DFT results

An O atom (bonded to 2 In and 2 Zn at 1.97 to 2.17 Å) in amorphous InGaZnO4 cooled from the melt at 3 K/ps (defect-free, melt-quenched sample 7) was studied in HSE06 on r2SCAN geometries (remark: such values missed their lab check; a learned potential made the glass), where its quadrupole coupling C_Q of ¹⁷O equals 2.05 MHz.